Relaxed structures from a DFT study of these cases:
- an O vacancy with added 2 H near the interface of amorphous Hf0.5Zr0.5O2 on amorphous SiO2
- an O vacancy near the interface of amorphous Hf0.5Zr0.5O2 on amorphous SiO2

They can include metastable forms and reference structures, such as a clean host or a free molecule. Learned potentials proposed many of the starting structures, and made any amorphous part.

A periodic cell (H2Hf20O149Si35Zr20, charge +1, net moment 1 μB), relaxed in r2SCAN:
226
Lattice="11 0 0 0 11 0 0 0 24.4819" pbc="T T T"
O 7.009 3.669 0.089
Hf 7.99 7.375 0.086
Si 7.965 2.34 0.172
Zr 3.231 10.728 0.277
O 0.697 8.624 0.484
O 1.13 3.287 0.554
O 7.013 1.218 0.928
Hf 4.275 7.572 0.916
O 9.273 2.772 1.068
Zr 10.566 4.671 1.125
O 6.193 8.016 1.228
O 8.65 5.768 1.304
Hf 10.727 10.225 1.286
O 1.495 0.226 1.356
O 8.986 8.679 1.447
Zr 7.257 10.081 1.527
O 3.933 0.844 1.907
O 3.401 9.258 1.93
O 9.062 0.146 2.059
Zr 2.192 2.128 2.07
O 4.15 3.299 2.442
O 0.491 5.989 2.352
O 3.331 6.694 2.469
Hf 5.627 1.916 2.722
Hf 7.772 4.945 2.95
O 0.196 1.719 3.043
O 7.347 2.945 2.96
O 0.176 9.088 3.017
O 5.834 10.812 2.992
Hf 9.229 1.925 3.132
O 9.72 4.162 3.199
Hf 1.623 7.643 3.32
O 1.702 3.674 3.384
O 7.55 9.186 3.387
O 5.845 5.415 3.456
Zr 3.817 4.974 3.587
Zr 9.327 8.279 3.587
Zr 3.702 10.468 3.569
O 2.547 1.067 4.002
O 8.21 6.567 4.089
Zr 0.242 5.069 4.377
O 8.229 0.634 4.48
O 2.13 6.024 4.626
O 10.908 7.16 4.644
O 2.762 8.769 4.554
O 5.321 1.713 4.692
Hf 1.067 2.111 4.961
Zr 6.724 10.144 4.961
O 9.887 2.464 5.305
O 3.783 3.88 5.325
O 4.699 10.179 5.304
O 7.41 4.326 5.357
O 0.206 0.264 5.492
Zr 6.537 6.204 5.486
O 6.191 8.195 5.502
O 9.14 8.972 5.536
O 4.463 6.295 5.554
O 1.178 3.935 5.833
O 9.994 5.282 6.04
Zr 9.222 0.508 6.231
Hf 4.212 8.32 6.163
Hf 4.36 2.24 6.361
Zr 8.804 3.761 6.59
Hf 2.711 5.219 6.575
Zr 9.914 7.309 6.587
O 2.285 1.566 6.678
O 7.379 10.716 6.846
O 7.947 6.582 7.023
Zr 1.233 10.575 7.049
O 0.402 8.617 7.161
O 2.817 9.407 7.317
O 8.382 1.936 7.426
O 4.76 0.623 7.638
O 5.804 2.923 7.633
O 1 5.98 7.593
O 3.352 6.894 7.674
O 3.289 3.807 7.941
O 5.09 8.787 7.974
O 10.401 10.996 7.973
Zr 6.675 1.08 8.338
O 0.29 3.179 8.309
O 5.771 5.713 8.312
Hf 1.675 7.767 8.526
O 8.862 4.337 8.653
Zr 1.969 2.31 8.85
O 2.049 0.238 8.872
O 9.798 6.865 8.861
Hf 7.746 6.109 9.036
Hf 3.995 10.273 8.977
Zr 10.934 4.933 9.182
Hf 5.054 3.959 9.429
Hf 4.827 7.287 9.361
O 6.097 10.544 9.635
O 6.876 7.748 9.674
O 3.175 8.51 9.74
O 3.773 2.207 9.805
O 0.553 9.044 9.862
Zr 10.489 10.752 9.915
O 8.599 1.075 9.952
O 6.266 2.264 10.119
O 1.206 6.474 10.092
O 6.861 4.702 10.327
O 3.895 5.653 10.297
O 0.466 1.337 10.633
Hf 8.129 3.175 10.587
O 1.609 3.934 10.593
O 9.125 9.309 10.633
H 8.17 0.703 10.777
Zr 10.473 7.552 10.888
Zr 7.109 9.373 10.92
O 10 3.885 10.959
O 5.141 8.398 11.252
O 3.995 10.755 11.27
H 4.655 3.721 11.449
O 8.646 6.477 11.369
Hf 4.379 1.801 11.674
Hf 2.35 5.585 11.651
Hf 0.412 2.86 11.928
O 7.504 10.998 12.102
Si 4.266 9.408 12.161
O 8.133 2.504 12.438
O 0.891 6.96 12.433
O 2.581 2.085 12.503
Si 8.338 6.876 12.891
O 7.276 8.134 12.859
O 2.958 8.801 12.876
Si 7.28 1.277 13.086
O 5.715 1.679 13.089
O 3.482 6.059 13.22
O 1.043 4.376 13.288
O 9.72 7.645 13.352
O 5.314 9.739 13.401
O 0.342 1.831 13.663
Si 1.893 1.498 13.891
Si 0.241 7.334 13.88
O 7.853 5.783 13.953
O 2.111 10.93 13.969
Si 6.294 8.651 14.109
Si 2.294 9.383 14.243
Si 4.389 6.109 14.534
O 5.497 7.328 14.528
O 0.862 8.685 14.461
O 7.777 0.9 14.576
O 9.689 4.115 14.609
Si 0.263 4.555 14.736
O 5.075 4.642 14.693
O 0.31 6.171 14.965
O 2.705 2.203 15.069
Si 8.37 4.851 15.204
O 7.294 9.352 15.169
O 3.224 9.176 15.528
Si 7.893 10.792 15.727
O 7.227 3.843 15.763
O 3.607 6.354 15.947
Si 5.614 3.868 16.018
O 0.77 3.893 16.11
O 5 2.38 16.247
O 9.418 10.788 16.29
O 8.79 5.829 16.428
Si 3.46 1.934 16.474
O 3.235 0.41 16.912
O 7.023 0.166 17.028
O 0.439 1.364 16.956
Si 3.459 9.828 16.991
Si 1.019 2.855 17.336
O 5.066 4.678 17.327
Si 4.327 6.13 17.39
O 4.981 9.652 17.404
Si 10.14 0.561 17.531
O 2.626 2.808 17.558
O 5.559 7.137 17.651
Si 8.969 5.74 18.038
O 2.549 9.043 18.061
Si 6.275 10.25 18.113
O 9.236 1.687 18.294
O 8.873 4.209 18.506
O 3.238 6.463 18.539
O 10.323 6.477 18.508
O 7.118 8.957 18.612
O 0.292 3.282 18.721
O 10.481 10.487 18.693
O 7.796 6.459 18.826
Si 6.57 7.452 18.865
Si 9.733 3.005 19.111
Si 2.675 7.865 19.175
O 5.969 0.154 19.407
O 1.242 7.603 19.793
Si 10.709 7.181 19.916
Si 9.892 10.136 20.17
O 5.913 7.195 20.316
O 9.867 8.525 20.272
O 3.638 8.391 20.381
O 8.405 10.714 20.421
Si 6.962 0.398 20.657
O 9.536 2.867 20.72
O 7.107 1.986 20.859
O 10.479 6.128 21.138
Si 4.68 7.541 21.294
O 10.852 10.844 21.274
Si 8.233 2.789 21.692
O 3.884 6.236 21.827
O 6.261 10.795 21.973
O 7.681 4.257 22.073
O 5.314 8.408 22.523
O 0.992 7.516 22.634
Si 0.357 0.297 22.732
O 0.919 1.837 22.714
Si 10.629 6.573 22.696
O 5.13 4.178 22.831
O 2.529 4.078 22.885
Si 3.81 5.105 23.005
O 8.458 2.015 23.122
Si 6.069 9.715 23.127
O 1.663 10.26 23.07
O 9.37 7.428 23.19
Si 6.627 4.595 23.268
Si 1.885 2.787 23.63
Si 1.538 8.645 23.614
O 6.73 6.133 23.665
O 10.784 5.358 23.769
O 7.454 9.364 23.906
O 10.355 10.983 23.933
O 3.113 8.584 24.003
O 2.989 1.788 24.29
O 3.859 5.889 24.414
O 5.189 10.327 24.355

A periodic cell (H2Hf20O149Si35Zr20, charge +2), relaxed in r2SCAN:
226
Lattice="11 0 0 0 11 0 0 0 24.4819" pbc="T T T"
O 5.246 10.224 -0.002
O 7.057 3.743 0.107
Hf 8.022 7.38 0.106
Si 8.005 2.418 0.204
Zr 3.274 10.765 0.257
O 0.75 8.693 0.444
O 1.211 3.312 0.563
Hf 4.32 7.596 0.94
O 7.043 1.295 0.961
O 9.32 2.845 1.098
Zr 10.649 4.694 1.16
O 6.236 7.996 1.232
Hf 10.794 10.3 1.237
O 1.582 0.271 1.32
O 9.063 8.776 1.344
O 8.711 5.943 1.528
Zr 7.287 10.115 1.464
O 3.998 0.865 1.899
O 9.108 0.192 1.993
O 3.328 9.218 1.995
Zr 2.272 2.154 2.066
O 0.671 5.96 2.329
O 4.257 3.345 2.495
O 3.454 6.693 2.538
Hf 5.716 1.94 2.719
O 0.243 9.12 2.945
O 0.28 1.71 3.002
O 7.414 3.029 3.004
O 5.858 10.79 2.955
Hf 9.302 1.952 3.083
O 9.834 4.2 3.243
Hf 7.888 5.01 3.184
Hf 1.721 7.705 3.297
Zr 9.375 8.246 3.344
O 7.564 9.108 3.27
O 1.798 3.657 3.449
Zr 3.734 10.477 3.561
Zr 3.927 5.001 3.671
O 5.951 5.472 3.666
O 2.605 1.069 3.97
O 8.203 0.634 4.345
Zr 0.403 5.069 4.374
O 8.354 6.655 4.352
O 10.958 7.171 4.467
O 5.389 1.687 4.676
O 2.213 6.042 4.708
O 2.721 8.806 4.661
Zr 6.741 10.084 4.841
Hf 1.162 2.068 4.975
O 10.029 2.383 5.191
O 9.253 9.122 5.272
O 4.735 10.165 5.281
O 3.936 3.907 5.431
O 7.633 4.409 5.446
O 6.199 8.176 5.54
O 0.328 0.219 5.56
Zr 6.527 6.198 5.687
O 4.473 6.342 5.667
O 1.291 3.908 5.891
Zr 9.262 0.395 6.029
O 10.197 5.355 6.079
Zr 9.815 7.374 6.243
Hf 4.201 8.383 6.244
Hf 4.478 2.172 6.365
O 2.463 1.609 6.643
Zr 9.078 3.672 6.567
Hf 2.794 5.187 6.651
O 7.348 10.661 6.72
O 8.065 6.75 7.116
Zr 0.941 10.129 7.076
O 8.441 1.849 7.171
O 0.498 8.083 7.175
O 2.831 9.613 7.484
O 4.899 0.549 7.637
O 5.958 2.873 7.647
O 3.311 6.969 7.683
O 9.925 10.327 7.709
O 3.445 3.692 8.029
O 5.144 8.774 8.05
O 1.254 5.581 8.086
Zr 6.847 0.968 8.193
O 0.071 3.026 8.152
O 5.827 5.709 8.178
O 8.856 4.262 8.518
O 1.022 0.383 8.641
Zr 1.877 2.228 8.552
Hf 1.693 7.492 8.819
Hf 7.801 5.985 8.979
Hf 4.033 10.314 9.049
Hf 5.16 3.972 9.27
Zr 10.863 4.645 9.31
Hf 4.892 7.314 9.433
O 9.755 6.484 9.49
O 3.357 1.278 9.633
O 8.423 1.161 9.673
O 0.464 8.946 9.729
O 6.182 10.44 9.719
Zr 10.18 10.82 9.694
O 6.931 7.565 9.843
O 3.225 8.458 9.823
O 5.885 2.228 10.226
O 3.949 5.612 10.167
O 6.918 4.581 10.257
O 1.45 3.615 10.429
H 6.336 10.986 10.518
O 1.175 6.343 10.562
Hf 7.997 2.87 10.688
O 9.159 9.365 10.739
O 10.967 1.017 11.004
O 9.825 3.727 11.007
Zr 10.458 7.718 11.011
H 3.942 3.583 11.123
O 3.986 10.562 11.349
Zr 7.292 8.892 11.373
Hf 4.17 1.628 11.508
O 5.181 8.253 11.459
Hf 2.515 5.139 11.56
Hf 0.279 2.654 11.989
O 8.662 7.128 12.021
O 7.133 10.751 12.116
Si 4.225 9.268 12.315
O 2.397 1.96 12.442
O 7.894 2.231 12.507
O 0.324 7.618 12.749
O 5.416 1.545 12.999
Si 6.952 1.037 13.101
O 0.983 4.378 13.103
O 3.426 5.862 13.146
O 2.91 8.67 13.053
O 7.202 8.328 13.445
Si 8.343 7.158 13.617
O 5.119 9.746 13.614
O 0.311 1.833 13.81
Si 1.86 1.429 13.932
O 2.075 10.861 14.04
O 7.715 5.841 14.267
Si 0.087 7.542 14.336
O 9.63 4.154 14.364
Si 2.35 9.343 14.441
Si 4.239 5.984 14.536
O 9.49 7.793 14.546
Si 5.966 8.697 14.499
O 7.375 0.703 14.618
Si 0.225 4.549 14.584
O 5.251 7.271 14.583
O 5.024 4.575 14.721
O 0.443 6.107 14.935
O 2.76 2.2 14.999
O 0.994 8.681 15
Si 8.381 4.718 15.262
O 3.423 9.252 15.651
O 6.813 9.37 15.691
O 7.189 3.757 15.82
O 0.666 3.784 15.921
O 3.388 6.21 15.908
Si 7.554 10.837 15.955
Si 5.573 3.876 16.089
O 4.902 2.427 16.395
O 9.114 10.891 16.399
Si 3.349 1.977 16.492
O 9.091 5.407 16.528
O 3.016 0.468 16.926
O 0.245 1.39 16.991
Si 3.331 9.911 17.138
O 6.769 0.386 17.249
Si 0.849 2.896 17.254
O 5.077 4.813 17.335
Si 4.16 6.169 17.35
O 2.454 2.872 17.504
Si 9.933 0.639 17.599
O 5.232 7.37 17.563
O 4.713 9.892 17.89
O 2.338 9.021 18.041
Si 8.872 5.72 18.096
O 7.55 6.57 18.263
O 9.095 1.809 18.379
Si 6.119 10.423 18.365
O 3.063 6.432 18.51
O 0.111 3.469 18.58
O 10.126 6.572 18.621
Si 6.393 7.558 18.686
O 6.974 9.073 18.654
O 10.283 10.541 18.733
O 8.662 4.348 18.912
Si 9.644 3.109 19.192
Si 2.557 7.853 19.158
O 5.922 0.262 19.707
O 1.156 7.612 19.848
Si 10.619 7.231 20.001
O 5.878 7.152 20.172
O 3.592 8.372 20.309
Si 9.836 10.192 20.252
O 9.816 8.586 20.396
O 8.374 10.762 20.631
O 9.664 2.873 20.808
Si 6.979 0.534 20.876
O 7.186 2.121 20.953
O 10.441 6.151 21.205
Si 4.696 7.577 21.196
O 10.907 10.905 21.248
Si 8.354 2.874 21.766
O 3.944 6.298 21.841
O 7.819 4.349 22.139
O 6.286 0.04 22.243
O 5.367 8.541 22.341
Si 0.441 0.349 22.694
O 1.018 1.882 22.695
Si 10.671 6.599 22.745
O 1.061 7.498 22.656
O 5.202 4.228 22.811
O 2.601 4.131 22.897
Si 3.883 5.158 23.002
O 1.737 10.289 23.029
Si 6.088 9.743 23.148
O 8.545 2.076 23.186
Si 6.69 4.649 23.268
O 9.44 7.471 23.262
Si 1.97 2.828 23.624
Si 1.605 8.673 23.585
O 6.763 6.192 23.652
O 10.799 5.375 23.815
O 10.438 0.057 23.899
O 7.48 9.344 23.889
O 3.179 8.62 24
O 3.079 1.822 24.275
O 3.928 5.928 24.425

A periodic cell (H2Hf20O149Si35Zr20, charge +2), relaxed in r2SCAN:
226
Lattice="11 0 0 0 11 0 0 0 24.4819" pbc="T T T"
Si 7.945 2.361 0.23
O 7.05 3.763 0.225
Zr 3.256 10.726 0.31
O 0.684 8.637 0.443
O 1.17 3.273 0.553
Hf 4.304 7.572 0.941
O 6.991 1.261 1.005
O 9.275 2.791 1.088
Zr 10.649 4.691 1.08
O 8.767 5.819 1.153
O 6.226 8.026 1.23
Hf 10.746 10.236 1.269
O 1.528 0.213 1.377
O 9 8.692 1.412
Zr 7.245 10.078 1.533
O 3.965 0.822 1.948
O 9.073 0.146 2.044
O 3.383 9.222 1.989
Zr 2.232 2.117 2.079
O 0.534 5.999 2.339
O 4.177 3.265 2.486
O 3.372 6.673 2.506
Hf 7.773 4.923 2.657
Hf 5.649 1.901 2.826
O 0.23 1.739 3.035
O 7.372 2.96 3.047
O 0.183 9.064 2.991
Hf 9.254 1.923 3.118
O 9.701 4.204 3.133
O 5.843 10.791 3.05
Hf 1.667 7.652 3.324
O 1.748 3.688 3.388
O 5.88 5.338 3.411
O 7.557 9.133 3.362
Zr 9.34 8.221 3.497
Zr 3.802 4.943 3.614
Zr 3.708 10.446 3.615
O 8.192 6.457 3.932
O 2.567 1.061 4.016
Zr 0.225 5.063 4.337
O 8.229 0.591 4.451
O 2.111 6.021 4.647
O 10.89 7.152 4.617
O 2.758 8.751 4.609
O 5.332 1.71 4.799
Hf 1.095 2.105 4.965
Zr 6.741 10.067 4.962
O 9.909 2.434 5.23
Zr 6.555 6.159 5.318
O 4.718 10.128 5.339
O 3.76 3.853 5.374
O 0.265 0.244 5.497
O 4.472 6.262 5.517
O 6.195 8.152 5.536
O 9.134 8.936 5.465
O 7.184 4.287 5.735
O 1.137 3.938 5.834
O 9.935 5.293 5.949
Zr 9.261 0.453 6.155
Hf 4.226 8.267 6.203
Hf 4.382 2.256 6.471
Zr 9.905 7.312 6.521
Zr 8.819 3.714 6.557
Hf 2.67 5.197 6.572
O 2.309 1.565 6.714
O 7.42 10.624 6.851
O 7.947 6.642 7.006
Zr 1.261 10.587 7.099
O 0.375 8.596 7.173
O 8.349 1.88 7.272
O 2.812 9.376 7.37
O 0.919 5.958 7.647
O 4.772 0.566 7.676
O 3.279 6.867 7.668
O 10.424 0.027 7.948
O 5.794 2.831 7.885
O 3.278 3.8 7.975
O 5.075 8.697 8.046
Zr 6.757 0.96 8.298
O 0.324 3.167 8.28
O 5.643 5.713 8.396
Hf 1.635 7.759 8.549
O 8.911 4.304 8.572
O 2.125 0.257 8.913
Zr 1.985 2.29 8.924
Hf 7.642 6.003 8.913
Hf 4.015 10.235 9.012
O 9.701 6.774 9.069
Zr 10.924 4.847 9.18
Hf 4.937 4.013 9.502
Hf 4.783 7.271 9.485
O 6.16 10.427 9.601
O 8.597 1.145 9.734
O 3.112 8.483 9.79
O 0.429 9.122 9.811
O 3.744 2.303 9.935
O 6.875 7.566 9.857
Zr 10.295 10.922 9.906
O 6.88 4.448 10.185
O 1.04 6.499 10.172
O 6.249 1.901 10.431
O 3.792 5.651 10.397
O 0.422 1.403 10.625
Hf 8.217 2.992 10.555
O 1.525 3.988 10.629
H 6.564 1.057 10.837
Zr 10.367 7.689 10.818
O 9.127 9.388 10.791
O 9.955 3.95 10.962
Zr 7.093 9.332 10.992
O 5.095 8.459 11.305
O 4.024 10.825 11.308
H 4.796 3.724 11.5
O 8.813 6.619 11.671
Hf 4.337 1.861 11.823
Hf 2.173 5.675 11.773
Hf 0.353 2.895 11.985
O 7.245 10.977 12.132
Si 4.227 9.473 12.224
O 8.229 2.382 12.429
O 0.637 7.091 12.5
O 2.492 2.166 12.551
O 2.887 8.862 12.88
O 7.212 8.19 12.97
Si 7.26 1.267 13.133
O 5.724 1.793 13.202
Si 8.332 6.986 13.151
O 0.985 4.456 13.281
O 3.358 6.113 13.298
O 5.21 9.781 13.509
O 0.286 1.891 13.722
O 9.556 7.741 13.904
Si 1.837 1.551 13.952
Si 0.136 7.43 14.036
O 2.091 10.989 13.981
O 7.712 5.815 14.053
Si 6.202 8.698 14.206
Si 2.267 9.44 14.279
O 0.842 8.766 14.549
O 7.809 0.866 14.586
O 9.653 4.22 14.575
Si 4.303 6.143 14.601
O 5.397 7.366 14.578
O 4.996 4.676 14.736
Si 0.228 4.622 14.772
O 0.404 6.212 15.037
O 2.676 2.252 15.107
Si 8.312 4.868 15.242
O 7.199 9.381 15.276
O 3.216 9.233 15.548
O 7.181 3.836 15.781
Si 7.874 10.804 15.785
O 3.54 6.378 16.023
O 0.702 3.886 16.115
Si 5.571 3.9 16.053
O 4.954 2.417 16.3
O 9.399 10.788 16.342
Si 3.416 1.976 16.524
O 8.778 5.795 16.479
O 3.178 0.452 16.951
O 0.404 1.384 17.003
Si 3.453 9.875 17.015
O 7.024 0.259 17.073
Si 0.967 2.884 17.37
O 5.064 4.729 17.367
Si 4.299 6.165 17.45
O 4.987 9.74 17.394
Si 10.109 0.576 17.581
O 2.574 2.859 17.592
O 5.509 7.207 17.685
Si 8.934 5.747 18.088
O 2.584 9.067 18.094
Si 6.268 10.321 18.135
O 9.209 1.707 18.347
O 10.297 6.492 18.518
O 8.813 4.236 18.616
O 3.226 6.48 18.619
O 7.112 9.019 18.609
O 0.244 3.327 18.748
O 10.442 10.498 18.739
O 7.763 6.509 18.831
Si 6.553 7.52 18.873
Si 9.699 3.024 19.169
Si 2.666 7.9 19.219
O 5.949 0.192 19.447
O 1.204 7.688 19.778
Si 10.691 7.211 19.91
Si 9.857 10.141 20.212
O 5.919 7.283 20.338
O 9.817 8.528 20.302
O 3.6 8.405 20.457
O 8.378 10.735 20.499
Si 6.935 0.435 20.701
O 9.529 2.862 20.785
O 7.085 2.025 20.898
O 10.53 6.128 21.118
Si 4.685 7.568 21.328
O 10.852 10.833 21.297
Si 8.217 2.803 21.742
O 3.949 6.227 21.859
O 6.204 10.851 22.015
O 7.711 4.278 22.163
O 1.071 7.524 22.608
O 5.315 8.434 22.566
Si 0.396 0.309 22.729
O 0.975 1.842 22.699
Si 10.714 6.577 22.664
O 2.579 4.071 22.897
O 5.169 4.165 22.922
Si 3.848 5.105 23.037
O 9.448 7.434 23.148
O 1.702 10.274 23.072
O 8.384 2.019 23.18
Si 6.067 9.747 23.151
Si 6.652 4.63 23.342
Si 1.934 2.777 23.629
Si 1.572 8.661 23.603
O 10.892 5.367 23.734
O 6.727 6.178 23.693
O 10.396 0.036 23.943
O 7.483 9.411 23.885
O 3.136 8.603 24.045
O 3.026 1.777 24.313
O 3.869 5.896 24.445
O 5.235 10.317 24.44
Hf 8.046 7.441 24.479

A periodic cell (H2Hf20O149Si35Zr20, charge +2), relaxed in r2SCAN:
226
Lattice="11 0 0 0 11 0 0 0 24.4819" pbc="T T T"
O 7.018 3.711 0.079
Hf 7.977 7.393 0.096
Si 7.978 2.395 0.18
Zr 3.234 10.761 0.285
O 0.724 8.661 0.493
O 1.137 3.325 0.576
Hf 4.269 7.587 0.949
O 7.024 1.276 0.954
O 9.281 2.827 1.091
Zr 10.571 4.71 1.163
O 6.186 8.026 1.228
Hf 10.743 10.263 1.264
O 1.506 0.268 1.37
O 8.638 5.864 1.426
O 9.004 8.732 1.416
Zr 7.259 10.121 1.507
O 3.934 0.878 1.919
O 9.08 0.184 2.041
O 3.354 9.262 1.967
Zr 2.205 2.168 2.078
O 0.539 5.999 2.383
O 4.187 3.339 2.474
O 3.351 6.709 2.531
Hf 5.655 1.942 2.708
O 7.356 3.015 2.984
O 0.181 9.115 3.006
O 5.817 10.819 2.968
O 0.218 1.765 3.062
Hf 9.24 1.965 3.116
Hf 7.791 5.004 3.084
O 9.744 4.21 3.241
Hf 1.632 7.68 3.341
O 7.528 9.172 3.346
O 1.747 3.708 3.432
Zr 9.316 8.282 3.477
Zr 3.832 4.989 3.638
O 5.86 5.474 3.575
Zr 3.679 10.494 3.569
O 2.561 1.105 4.01
O 8.244 6.628 4.261
O 8.185 0.661 4.414
Zr 0.286 5.077 4.413
O 10.879 7.175 4.597
O 2.696 8.819 4.63
O 5.372 1.706 4.68
O 2.134 6.051 4.709
Zr 6.691 10.161 4.906
Hf 1.096 2.107 4.988
O 9.908 2.481 5.273
O 4.677 10.21 5.295
O 3.863 3.895 5.397
O 7.471 4.394 5.415
O 9.16 9.06 5.43
O 0.209 0.3 5.545
O 6.156 8.228 5.541
Zr 6.49 6.242 5.597
O 4.438 6.351 5.641
O 1.231 3.925 5.885
O 10.075 5.334 6.129
Zr 9.175 0.502 6.16
Hf 4.166 8.408 6.23
Hf 4.439 2.185 6.36
Zr 9.79 7.376 6.431
Zr 8.874 3.744 6.596
Hf 2.762 5.212 6.619
O 2.379 1.574 6.694
O 7.31 10.739 6.793
O 7.957 6.668 7.12
Zr 0.987 10.341 7.074
O 0.46 8.314 7.181
O 8.388 1.923 7.364
O 2.808 9.619 7.428
O 4.858 0.576 7.624
O 5.875 2.908 7.656
O 3.295 6.973 7.684
O 9.987 10.511 7.812
O 1.166 5.7 7.876
O 3.387 3.746 8.024
O 5.076 8.803 8.034
O 0.123 3.038 8.238
Zr 6.743 1.032 8.347
O 5.762 5.741 8.299
Zr 1.928 2.278 8.632
O 8.819 4.295 8.65
Hf 1.625 7.59 8.701
O 1.164 0.361 8.792
Hf 4.004 10.337 9.038
Hf 7.784 6.09 9.1
O 9.806 6.725 9.12
Zr 10.89 4.737 9.216
Hf 5.1 4.017 9.328
Hf 4.778 7.299 9.392
O 3.47 1.387 9.646
O 6.861 7.726 9.732
O 6.069 10.515 9.731
O 3.119 8.512 9.775
Zr 10.273 10.784 9.801
O 8.44 1.129 9.887
O 0.426 8.973 9.885
O 6.012 2.276 10.178
O 6.854 4.664 10.314
O 3.805 5.69 10.275
O 1.01 6.354 10.275
O 1.519 3.782 10.491
Hf 8.089 3.067 10.612
O 9.059 9.282 10.744
H 4.113 3.564 11.043
O 9.938 3.833 10.999
Zr 10.422 7.628 10.973
Zr 7.023 9.28 10.979
O 0 1.069 11.076
H 7.994 0.533 11.293
O 5.101 8.279 11.322
O 3.951 10.618 11.354
Hf 4.303 1.678 11.496
O 8.684 6.463 11.458
Hf 2.297 5.496 11.712
Hf 0.39 2.749 11.957
O 7.569 0.092 12.107
Si 4.257 9.311 12.251
O 2.517 2.015 12.445
O 7.949 2.578 12.509
O 0.937 7.04 12.489
O 7.323 8.132 12.921
O 5.553 1.59 13.014
Si 8.38 6.874 12.983
Si 7.132 1.339 13.15
O 3.007 8.735 13.059
O 1.033 4.411 13.21
O 3.496 5.972 13.215
O 9.76 7.665 13.404
O 5.42 9.727 13.361
O 0.407 1.972 13.823
Si 1.936 1.498 13.917
O 7.863 5.806 14.041
Si 0.285 7.338 13.951
O 2.035 10.913 13.998
Si 6.319 8.629 14.162
Si 2.296 9.395 14.365
Si 4.393 6.08 14.541
O 5.475 7.322 14.507
O 7.599 0.893 14.613
O 9.689 4.103 14.59
O 0.888 8.658 14.615
Si 0.274 4.508 14.698
O 5.117 4.638 14.73
O 2.856 2.166 15.033
O 0.331 6.12 14.967
O 7.281 9.34 15.24
Si 8.408 4.844 15.259
O 3.266 9.254 15.626
O 7.26 3.851 15.826
Si 7.821 10.811 15.785
O 3.611 6.361 15.943
O 0.802 3.851 16.06
Si 5.647 3.892 16.08
O 5.06 2.399 16.317
O 9.358 10.871 16.294
Si 3.513 1.961 16.498
O 8.864 5.812 16.469
O 3.272 0.463 17.001
O 0.449 1.358 16.98
O 6.94 0.168 17.075
Si 3.434 9.88 17.109
Si 1.032 2.858 17.324
O 5.068 4.713 17.362
Si 4.349 6.177 17.39
Si 10.126 0.587 17.547
O 2.639 2.852 17.53
O 5.614 7.157 17.604
O 4.917 9.638 17.614
Si 8.998 5.752 18.085
O 2.453 9.106 18.122
Si 6.252 10.264 18.21
O 9.247 1.716 18.329
O 3.273 6.55 18.533
O 8.876 4.232 18.574
O 10.351 6.488 18.551
O 0.308 3.317 18.698
O 7.134 8.982 18.657
O 10.438 10.482 18.686
O 7.818 6.492 18.839
Si 6.581 7.47 18.862
Si 9.764 3.031 19.14
Si 2.665 7.912 19.209
O 5.987 0.184 19.495
O 1.268 7.572 19.861
Si 10.725 7.188 19.961
Si 9.904 10.151 20.188
O 5.883 7.196 20.29
O 9.898 8.543 20.311
O 3.636 8.449 20.403
O 8.424 10.723 20.491
Si 6.998 0.443 20.722
O 9.604 2.892 20.755
O 7.167 2.031 20.872
O 10.469 6.14 21.182
Si 4.683 7.584 21.294
O 10.898 10.878 21.255
Si 8.289 2.832 21.71
O 3.884 6.295 21.861
O 7.718 4.296 22.076
O 6.287 10.897 22.059
O 5.343 8.47 22.496
Si 0.388 0.328 22.718
O 0.943 1.871 22.723
Si 10.627 6.607 22.73
O 1.003 7.529 22.662
O 5.141 4.219 22.817
O 2.538 4.121 22.909
Si 3.823 5.145 23.018
O 8.498 2.059 23.147
Si 6.074 9.759 23.148
O 1.691 10.288 23.076
O 9.377 7.473 23.222
Si 6.641 4.625 23.25
Si 1.895 2.827 23.645
O 6.745 6.164 23.648
Si 1.563 8.67 23.619
O 10.76 5.399 23.818
O 10.379 0.009 23.914
O 7.457 9.39 23.926
O 3.138 8.611 24.016
O 2.997 1.828 24.313
O 3.88 5.91 24.442
O 5.203 10.346 24.404
